According to r2SCAN, Sc2ZnIn (P4/mmm, tetragonal) has an average DOS within approximately ±0.4 eV of the Fermi level of 0.620 states/eV per atom.